ordered ZrSe1.2Te0.8 [P-3m1] was studied in r2SCAN+rVV10, where its bulk elastic modulus equals 31 GPa. C30H18 [P21/c] was studied in r2SCAN+D3(BJ) (remark: doubtful), where its electron effective mass m* equals 2.38 m_e. Within rev-vdW-DF2, C2Cl4N3P [Cmcm] ((001) in-plane biaxial strain of +1%, no out-of-plane cell relaxation) (remark: doubtful) is found to have an electron effective mass m* of 5.03 m_e. ordered ZnGa1.5Al0.5O4 [R-3m] was studied in LDA, where its electron effective mass m* equals 0.27 m_e. GaHgCdCuSe4 [I-4] was studied in GW (G0W0@HSE06), where its computed band gap equals 0.89 eV. Zn3Au [Pmm2] was studied in GGA-PBEsol (remark: without LO-TO splitting), where its highest Γ-point phonon frequency equals 205 cm^-1. Zn2MgRb2S4 [C2/m] was studied in revM11, where its computed E_g^dir equals 8.583 eV. Within r2SCAN0, TaLu2LaO7 [Cmcm] (-0.75% (001) biaxial strain) is found to have a computed E_g^dir of 6.456 eV and a median of the energy distribution of optical transitions of 11.93 eV. ScIr2Co [P4/mmm] was studied in LDA, where its magnetization M equals 0.10 μ_B/atom. Within MACE-MPA-0 (machine-learned potential), ZnPdRuBa2 [Imm2] is found to have a modulus of rigidity (Hill average) of 16.81 GPa, a Young's modulus E in the Hill approximation of 44.69 GPa, a Voigt-Reuss-Hill Poisson ratio ν_VRH of 0.330, a polycrystalline longitudinal sound velocity of 3.079 km/s, a polycrystalline transverse sound velocity of 1.552 km/s and an elastic-constant Debye temperature T_D of 174.8 K. BeCuSe2 [I-42d] (+0.5% uniaxial strain parallel to [110]) was studied in HSE, where its computed band gap equals 0.00 eV. GaZn2Cu5 [I4/mmm] (+3.6% [110] uniaxial strain, lateral dimensions fixed) was studied in r²SCAN, where its average nearest-neighbour interatomic distance equals 2.576 Å, its shortest Zn nearest-neighbour distance equals 2.575 Å and its longest Zn bond length in the first coordination shell equals 2.763 Å. Mn5Fe6Si [Immm] was studied in r²SCAN, where its crystallographic density D_x equals 7.768 g/cc, its average nearest-neighbour interatomic distance equals 2.434 Å, its cell parameter a equals 3.997 Å, its unit cell dimension b equals 5.659 Å, its length of lattice vector c equals 12.06 Å and its average Fe-site bond length (8 nearest neighbors) equals 2.453 Å. Within EAM (force field), Ni5Co7 [Pmm2] is found to have an average volume per atom of 11.1 Å^3/atom. GaNi2PtSc4 [R-3m] was studied in PET-OMat-S (machine-learned potential), where its modulus of rigidity (Hill average) equals 35.98 GPa, its Young's modulus E in the Hill approximation equals 96.96 GPa, its c11 equals 164.0 GPa, its c12 equals 81.19 GPa, its c13 equals 73.08 GPa and its c33 equals 169.2 GPa. Within optB88-vdW, ScCuBrI3 [P1] is found to have a harmonic average of the effective mass of holes over crystal directions of 1.534 m_e.